Measurements on Sc2S3 (Fddd) find a formation enthalpy of -2.4284 eV/atom (298 K). Within DFT (r2SCAN), monoclinic scandium sesquisulfide (Sc2S3) (C2/m, #12) is found to have a heat of formation of -2.18 eV per atom.

Within DFT-PBEsol, tetragonal YCoAl5 (P4/mmm, #123) is found to have a heat of formation of -0.48 eV per atom.

CuGa2Te4 (P-42m) was studied in hybrid DFT (HSE06) (remark: doubtful: it includes the strain energy of another functional's geometry), where its heat of formation equals -0.32 eV per atom.

Within hybrid DFT (HSE06), triclinic K4NiP2S8 (P-1, #2) is found to have a heat of formation of -0.97 eV per atom.

monoclinic ordered CaPdRuSi0.5Ge1.5 (C2, #5) was studied in DFT (r2SCAN), where its heat of formation equals -0.70 eV per atom.

Within MS0, YSc2InN4 (P4mm) is found to have a heat of formation of -1.39 eV per atom.

Within DFT (r2SCAN), monoclinic ordered Cs0.75Rb0.25PbI3 (Pm, #6) is found to have a heat of formation of -1.35 eV per atom.

tetragonal ordered Hf0.5Zr1.5Zn (P4mm, #99) was studied in AM05, where its heat of formation equals -0.17 eV per atom.

orthorhombic CsCuS (Cmcm, #63) was studied in DFT (r2SCAN), where its heat of formation equals -0.92 eV per atom.

Within SCAN, monoclinic WGeSi (C2/m, #12) (remark: doubtful: it includes the strain energy of another functional's geometry) is found to have a heat of formation of -0.08 eV per atom.

rhombohedral Ge2TiNbO6 (R3, #146) was studied in r2SCAN+rVV10, where its heat of formation equals -2.28 eV per atom.

Within DFT (LDA), tetragonal YMn2Pb2 (I4/mmm, #139) (remark: not the ground state) is found to have a heat of formation of 0.27 eV per atom.